Calculated properties

We ran HISS on a rhenium atom occupying a hafnium lattice site in baddeleyite-type HfO2 (net spin 1 μB at charge +2 and 2 μB at charge +1) (remark: the host also self-traps holes; such values missed their lab check) and found that its emission FWHM at 0 K for hole capture in charge state +1 is 0.52 eV. When a manganese atom occupying a gallium lattice site next to a gallium vacancy in wurtzite GaN (net spin 4 μB at charge +1 and 5 μB at charge 0) is calculated with DFT (r2SCAN) (remark: the spin is unsure; a lower electronic state was found; such values missed their lab check), the full width at half maximum of the emission band at 0 K for electron capture at charge +1 is 0.48 eV.